Computed values

Within DFT (PBEsol), tetragonal SnSi<sub>5</sub> (I-4m2, no. 119) is found to have a volume of 22 Å³/atom. tetragonal LiCdPS<sub>4</sub> (I-4, no. 82) was studied in PET-OMat-S (machine-learned potential), where its volume equals 24 Å³/atom. rhombohedral NaIrS<sub>2</sub> (R-3m, no. 166) (on the lattice of AgIrS2) was studied in HSE06 hybrid DFT, where its computed band gap equals 1.6 eV. tetragonal CaMg<sub>5</sub>N<sub>2</sub>Bi<sub>2</sub> (I4/mmm, no. 139) was studied in DFT (PBEsol), where its hole mass (harmonic mean over directions) equals 0.072 m_e, its shear modulus (Hill average) equals 57.18 GPa, its Young's modulus (Hill average) equals 136.6 GPa, its highest zone-centre vibration of the computed cell equals 446.6 cm⁻¹, its Poisson's ratio (Hill average) equals 0.194 and its longitudinal speed of sound in a polycrystal equals 5.164 km/s.